Within r2SCAN0, ZnCdAs2O7 (P1) (remark: doubtful: it includes the strain energy of another functional's geometry) is found to have a ΔE_mix vs. P-1 Zn2As2O7 and P-1 Cd2As2O7 of -1.286 meV/atom. Within MACE-MPA-0 (machine-learned potential), Zn3CdAs4O14 (P1) (remark: doubtful: the cell and its end members may not have kept one structure) is found to have a ΔE_mix vs. P-1 Zn2As2O7 and P-1 Cd2As2O7 of 4.577 meV/atom.